DFT results

amorphous HfO2 surface at a coverage of 6.7 F atoms per nm², F atom (bonded to Mo; one of 3 alike) of intact adsorbed MoF6, coverage 0.84 per nm² by HSE06 ΔSCF on r²SCAN+rVV10 geometries (remark: not checked against measurements; one small patch, and a learned potential made the glass; the surface is metastable, as it has a lower form; a bond of the surface opens; less sure, as electrons probably drifted into a level that the hole pulls down) -> F 1s binding energy shift relative to F bonded to Mo in gas-phase MoF6 -2.53 eV